DFT (PBE) gives HfZrSn2O8 (P222) (remark: doubtful: the cell and its end members may not have kept one structure) a ΔE_mix vs. P-42m HfZr₃O₈ and P-42m HfSn₃O₈ of -4.386 meV/atom.